1. tetragonal V2Cu2AlIn intermetallic [No. 129], 2/2 SL: PET-OMat-S (machine-learned potential) ΔEf -0.06 eV per atom
2. monoclinic Cu6SiGe [No. 11], 2/2 SL: PBEsol ΔEf -0.07 eV per atom
3. monoclinic Ba3PtPd4Au4 intermetallic [No. 12], 1/1 SL: PET-OMat-S (machine-learned potential) ΔEf -0.60 eV per atom
4. Fe3Co4Cu [P4/mmm]: LDA (remark: doubtful: it includes the strain energy of another functional's geometry) ΔEf 0.06 eV per atom
5. cubic TaMo2 intermetallic [No. 227]: PET-OMat-S (machine-learned potential) ΔEf 0.04 eV per atom
6. SrCaO2 [R-3m], 2 + 2 superlattice: HSE06 ΔEf -2.89 eV per atom
7. tetragonal MnCoFe2 intermetallic [No. 123], 1/1 SL: PBEsol ΔEf 0.06 eV per atom
8. KAuAl2O4 [P-3m1], 2 + 2 superlattice: PBEsol ΔEf -2.07 eV per atom
9. tetragonal scandium rhodium nickel boride ScRh2NiB [No. 123]: r2SCAN ΔEf -0.75 eV per atom
10. cubic Rh3Sn intermetallic [No. 221]: LAK (remark: doubtful: it includes the strain energy of another functional's geometry) ΔEf -0.20 eV per atom
11. orthorhombic TaTiW2 intermetallic [No. 51], 4/4 SL: PET-MAD-S 1.6 (machine-learned potential) ΔEf -0.03 eV per atom
12. monoclinic FeReAu2Ga4 intermetallic [No. 10], 2/2 SL: HSE06 (remark: doubtful: it includes the strain energy of another functional's geometry) ΔEf 0.03 eV per atom
13. monoclinic Sc4Zn2SeS [No. 12], 2/2 SL: PET-MAD-S 1.6 (machine-learned potential) ΔEf -1.17 eV per atom
14. triclinic InHSe [No. 2]: r2SCAN+D3(BJ) ΔEf -0.43 eV per atom
15. tetragonal iron platinum palladium silicide Fe2PtPdSi2 [No. 99]: MS0 ΔEf -0.42 eV per atom
16. tetragonal Pt2Co intermetallic [No. 139]: SevenNet-l3i5 (machine-learned potential) ΔEf -0.12 eV per atom